HfZrTaTe₆ (#8)
functional: DFT (LDA)
remark: doubtful: it includes the strain energy of another functional's geometry
energy of mixing from Hf2TaTe6 and Zr2TaTe6 in the C2/m structure: 0.152 meV/atom